r²SCAN+rVV10 run on Ba3P2 in I-42d finished: splitting of the top two valence bands = 0.00 eV
r²SCAN+U run on AgNiPtO4 in Imma finished: intraband plasma frequency = 1.01 eV, r.m.s. Fermi speed = 1.37 ×10⁵ m/s, ρ0λ product = 74.3 ×10⁻¹⁶ Ω m², smallest intraband plasma frequency = 0.65 eV, highest plasma frequency ωp in any direction = 1.34 eV, product of resistivity and electron mean free path along the most favourable axis = 48.2 ×10⁻¹⁶ Ω m²
DFT-r2SCAN run on tetragonal BaAu4In3 in #123 finished: bandgap calculated with spin–orbit coupling (SOC) = 0.00 eV
r²SCAN+rVV10 run on tetragonal TlInGa2Br8 in #119 finished: splitting of the top two valence bands = 0.67 eV
r²SCAN+rVV10 run on CH3I in Pnma finished: nearest-neighbour bond length d(C–H) = 1.09 Å, nearest-neighbour bond length d(C–I) = 2.15 Å
r²SCAN shifted to the HSE06 gap+SOC run on orthorhombic RbBi3O4Cl2 in #38 finished: refractive index na at 589 nm = 2.28, nb(589 nm) = 2.29, refractive index for 589 nm light polarised parallel to the c-axis = 2.08
DFT-r2SCAN run on tetragonal Sr2MgPd3Sb4 in #115 finished: intraband plasma frequency = 3.38 eV, r.m.s. Fermi speed = 5.49 ×10⁵ m/s, ρ0λ product = 24.9 ×10⁻¹⁶ Ω m², smallest intraband plasma frequency = 2.35 eV, highest plasma frequency ωp in any direction = 3.78 eV, product of resistivity and electron mean free path along the most favourable axis = 20.2 ×10⁻¹⁶ Ω m²
DFT-r2SCAN run on monoclinic SrCuCrSe3 in #11 finished: electron density-of-states effective mass = 5.2 mₑ, conduction-band effective DOS at 300 K = 3e+20 cm⁻³, energy separation to the next conduction band of the same spin = 0.00 eV, hole effective mass mp* = 0.90 mₑ, hole density-of-states effective mass = 2.3 mₑ, valence-band effective DOS at 300 K = 8.7e+19 cm⁻³
DFT-r2SCAN run on triclinic V13Fe2 in #2 finished: mean Bader charge on vanadium atoms = 0.18 e, mean Bader charge on iron atoms = -1.20 e
DFT-r2SCAN run on Hf2TiRh9 in P4/mmm finished: stiffness coefficient c11 = 360 GPa, stiffness coefficient c12 = 185 GPa, stiffness coefficient c13 = 186 GPa, stiffness coefficient c33 = 358 GPa, stiffness coefficient c44 = 164 GPa, stiffness coefficient c66 = 166 GPa
DFT-r2SCAN run on tetragonal LaIrSiP in #129 finished: density of electronic states at εF = 0.34 per eV per atom
r²SCAN+rVV10 run on K3Tl5Br8 in R-3m finished: number of 3p electrons per potassium atom in filled states = 6.0, K 3p-band center vs. VBM (occupied states) = -12.95 eV, number of 6s electrons per thallium atom in filled states = 1.9, Tl 6s-band center vs. VBM (occupied states) = -4.02 eV, number of 6p electrons per thallium atom in filled states = 0.8, number of 4p electrons per bromine atom in filled states = 5.5
DFT-r2SCAN run on tetragonal Sc2MoGa5 in #107 finished: real part of the relative permittivity at 633 nm = 7.8, imaginary dielectric function ε2(633 nm) = 23
r²SCAN+rVV10 shifted to the HSE06 gap run on monoclinic Li3Tl2Br5 in #12 finished: refractive index for 589 nm light polarised parallel to the c-axis = 2.03, nb(589 nm) = 2.05, refractive index at 589 nm normal to the bc plane = 2.08
DFT-HSE06 run on tetragonal Rb3ZnCl5 in #140 finished: theoretical lowest direct bandgap = 5.81 eV, bandgap calculated with spin–orbit coupling (SOC) = 5.75 eV
DFT-r2SCAN run on hexagonal SmRh3Si2 in #191 finished: Sm 5d projected DOS at the Fermi level (states/eV per Sm atom) = 0.24, Rh 4d projected DOS at the Fermi level (states/eV per Rh atom) = 0.20, Si 3p projected DOS at the Fermi level (states/eV per Si atom) = 0.20